Simulation summary

With hybrid DFT (HSE06), we obtain for a Si vacancy close to the SiO2/4H-SiC interface, SiO2 covering both polar faces of the 4H-SiC (0.7 Å into the 4H-SiC from interface 1, the Si face, (0001), of 4H-SiC against SiO2, at a site bonded to 3 C + 1 O) (remark: one site in one model; one charge is only metastable; not converged with the cell's size; this method missed its lab check) an optical transition level for charge -4 → -3 above E_V of 4H-SiC of 3.02 eV, an energy gained by relaxing the defect in charge state -3 from the geometry of charge state -4 of 0.43 eV and a ΔQ (-3/-4) of 1.1 amu^½ Å.